Computed values

According to r²SCAN, the (110) surface of TiTaMo2 (Cmcm) (10.3 Å film) has a work function φ of 4.07 eV.
According to GAM, Ga substituting for Al (next to 9 Al and 3 Cu) in Ti4CuAl3 (P3m1) (1 in 12) has a substitution energy of -0.22 eV.